{"compound": "KCsCl₂F₂", "space_group": "No. 107", "method": "DFT (r2SCAN)", "electron effective mass mn* (density of states) [m0]": 2.8, "Nc at 300 K [cm^-3]": 1.2e+20, "E_CB2 − E_CB1 [eV]": 2.75, "hole mass [m0]": 3.1, "density of states effective mass of holes [m0]": 7.9, "VB effective density of states at 300 K [cm^-3]": 5.5e+20}
{"compound": "C₂₆H₂₀N₂O₂S₄", "space_group": "No. 2", "method": "r²SCAN+rVV10", "electron effective mass mn* (density of states) [m0]": 7.4, "Nc at 300 K [cm^-3]": 5e+20, "E_CB2 − E_CB1 [eV]": 1.66, "hole mass [m0]": 6.3, "density of states effective mass of holes [m0]": 5.5, "VB effective density of states at 300 K [cm^-3]": 3.3e+20}
{"compound": "C₄H₈N₃O₃P", "space_group": "No. 4", "method": "r²SCAN+rVV10", "electron effective mass mn* (density of states) [m0]": 2.4, "Nc at 300 K [cm^-3]": 9.2e+19, "E_CB2 − E_CB1 [eV]": 0.00, "hole mass [m0]": 4.0, "density of states effective mass of holes [m0]": 4.4, "VB effective density of states at 300 K [cm^-3]": 2.3e+20}
{"compound": "C₁₄H₈Cu₂N₆O", "space_group": "No. 15", "method": "r²SCAN+rVV10", "electron effective mass mn* (density of states) [m0]": 2.9, "Nc at 300 K [cm^-3]": 1.3e+20, "E_CB2 − E_CB1 [eV]": 0.28, "hole mass [m0]": 4.0, "density of states effective mass of holes [m0]": 8.8, "VB effective density of states at 300 K [cm^-3]": 6.5e+20}
{"compound": "MoSc₂Ba₃O₉", "space_group": "No. 164", "method": "DFT (r2SCAN)", "electron effective mass mn* (density of states) [m0]": 4.6, "Nc at 300 K [cm^-3]": 2.5e+20, "E_CB2 − E_CB1 [eV]": 0.06, "hole mass [m0]": 2.3, "density of states effective mass of holes [m0]": 3.0, "VB effective density of states at 300 K [cm^-3]": 1.3e+20}
{"compound": "C₁₀H₃₀N₄NiO₆", "space_group": "No. 2", "method": "r²SCAN+rVV10", "electron effective mass mn* (density of states) [m0]": 12, "Nc at 300 K [cm^-3]": 1e+21, "energy distance to the next-lowest conduction band with the same spin orientation [eV]": 0.30, "separation between the spin-up and spin-down conduction band minima [eV]": 0.68, "hole mass [m0]": 28, "density of states effective mass of holes [m0]": 11}
{"compound": "TiY₂Te₄", "space_group": "No. 12", "method": "r²SCAN+rVV10", "electron effective mass mn* (density of states) [m0]": 1.7, "Nc at 300 K [cm^-3]": 5.4e+19, "energy distance to the next-lowest conduction band with the same spin orientation [eV]": 0.13, "hole mass [m0]": 1.0, "density of states effective mass of holes [m0]": 1.1, "VB effective density of states at 300 K [cm^-3]": 2.7e+19}
{"compound": "RbCuPaTe3", "space_group": "Cmcm", "method": "r²SCAN+rVV10", "electron effective mass mn* (density of states) [m0]": 9.7, "Nc at 300 K [cm^-3]": 7.5e+20, "energy distance to the next-lowest conduction band with the same spin orientation [eV]": 0.00, "density of states effective mass of holes [m0]": 23, "VB effective density of states at 300 K [cm^-3]": 2.8e+21, "energy offset ΔE to the next same-spin valence band [eV]": 0.00}
{"compound": "CaSr₂O₃", "space_group": "No. 70", "method": "DFT (r2SCAN)", "electron effective mass mn* (density of states) [m0]": 1.2, "Nc at 300 K [cm^-3]": 3.5e+19, "E_CB2 − E_CB1 [eV]": 0.00, "hole mass [m0]": 1.5, "density of states effective mass of holes [m0]": 3.8, "VB effective density of states at 300 K [cm^-3]": 1.8e+20}
{"compound": "K2MnAuBr6", "space_group": "I4/m", "method": "r²SCAN+U+rVV10", "electron effective mass mn* (density of states) [m0]": 2.0, "Nc at 300 K [cm^-3]": 7e+19, "energy distance to the next-lowest conduction band with the same spin orientation [eV]": 2.68, "separation between the spin-up and spin-down conduction band minima [eV]": 2.01, "hole mass [m0]": 0.72, "density of states effective mass of holes [m0]": 1.3}
{"compound": "PS2F", "space_group": "Pnna", "method": "r²SCAN+rVV10", "electron effective mass mn* (density of states) [m0]": 1.4, "Nc at 300 K [cm^-3]": 4.2e+19, "E_CB2 − E_CB1 [eV]": 0.15, "hole mass [m0]": 0.84, "density of states effective mass of holes [m0]": 3.2, "VB effective density of states at 300 K [cm^-3]": 1.5e+20}
{"compound": "KLiCoO3", "space_group": "Cmcm", "method": "r²SCAN+U", "electron effective mass mn* (density of states) [m0]": 3.6, "Nc at 300 K [cm^-3]": 1.7e+20, "energy distance to the next-lowest conduction band with the same spin orientation [eV]": 1.21, "hole mass [m0]": 7.4, "density of states effective mass of holes [m0]": 13, "VB effective density of states at 300 K [cm^-3]": 1.2e+21}